N_Si with additional H near the SiO₂/Si(001) interface of model 2, 8.3 Å into the Si from interface 1 / r2SCAN (remark: one site in one model; the passivant doesn't stay bonded at the defect; not checked against measurements) / hydrogen binding energy at εF = ε_VBM(Si), taking interstitial H at a depth of 7.0 Å in Si as the reference (positive when binding is favourable) 1.58 eV / binding energy Eb vs. H_i located 7.0 Å into the Si (EF at mid-gap of Si, positive = bound) 2.04 eV / binding energy Eb vs. H_i located 7.0 Å into the Si (EF at the Si CBM, positive = bound) 1.90 eV